First-principles data

Crystal, Symmetry, Method, Result
Ag3CuPd2, P-1, r2SCAN, Cu–Ag nearest-neighbor distance 2.68 Å; Pd–Cu nearest-neighbor distance 2.69 Å; Pd–Ag nearest-neighbor distance 2.74 Å
Ni9Sn2Te, P4/mmm, r2SCAN, NN Ni–Ni separation 2.60 Å; Ni–Sn nearest-neighbor distance 2.60 Å; Ni–Te nearest-neighbor distance 2.61 Å
BaCaCl8Mn2, P-3, r²SCAN+U+rVV10, Mn–Cl nearest-neighbor distance 2.34 Å; Ca–Cl nearest-neighbor distance 2.69 Å; Ba–Cl nearest-neighbor distance 3.47 Å
CoMnSc, Imma, r2SCAN, NN Co–Co separation 2.49 Å; Mn–Co nearest-neighbor distance 2.50 Å; Sc–Co nearest-neighbor distance 2.81 Å
C4H10DyN3O12, P-1, r²SCAN+rVV10, O–H nearest-neighbor distance 0.97 Å; N–H nearest-neighbor distance 1.03 Å; C–H nearest-neighbor distance 1.09 Å; O–N nearest-neighbor distance 1.23 Å; C–O nearest-neighbor distance 1.25 Å; Dy–O nearest-neighbor distance 2.24 Å
C4H6MnN6O3, P21/c, r²SCAN+rVV10, O–H nearest-neighbor distance 0.97 Å; C–N nearest-neighbor distance 1.17 Å; Mn–N nearest-neighbor distance 2.13 Å
Au2Zn2Ga, Pmmn, r2SCAN, Au–Zn nearest-neighbor distance 2.60 Å; Au–Ga nearest-neighbor distance 2.61 Å
TaCoAu, Cmcm, r2SCAN, NN Co–Co separation 2.33 Å; Co–Au nearest-neighbor distance 2.54 Å; Ta–Co nearest-neighbor distance 2.60 Å
GeLaNi2Sb, P4/nmm, r2SCAN, Ni–Ge nearest-neighbor distance 2.41 Å; Ni–Sb nearest-neighbor distance 2.54 Å; La–Ge nearest-neighbor distance 3.21 Å
LaYMgIn, F-43m, r2SCAN, La–In nearest-neighbor distance 3.35 Å; La–Mg nearest-neighbor distance 3.35 Å; Y–Mg nearest-neighbor distance 3.35 Å
HfNb2Zn, P4/mmm, r2SCAN, Hf–Zn nearest-neighbor distance 2.81 Å; NN Nb–Nb separation 2.81 Å
PdSe3Te, P-1, r²SCAN+rVV10, NN Se–Se separation 2.37 Å; Pd–Se nearest-neighbor distance 2.44 Å; Te–Se nearest-neighbor distance 2.58 Å
CuMg5Zn4, P4/mmm, r2SCAN, Mg–Cu nearest-neighbor distance 2.72 Å; Mg–Zn nearest-neighbor distance 2.80 Å
FeRuPtGa, F-43m, r2SCAN, Fe–Pt nearest-neighbor distance 2.62 Å; Fe–Ru nearest-neighbor distance 2.62 Å; Ru–Ga nearest-neighbor distance 2.62 Å
CoNaNbS3, P2_1/m, r2SCAN, Co–S nearest-neighbor distance 2.23 Å; Nb–S nearest-neighbor distance 2.42 Å; Na–S nearest-neighbor distance 2.82 Å
AgGdPbSe3, P2_1/m, r²SCAN+rVV10, Ag–Se nearest-neighbor distance 2.62 Å; Gd–Se nearest-neighbor distance 2.87 Å; Pb–Se nearest-neighbor distance 3.10 Å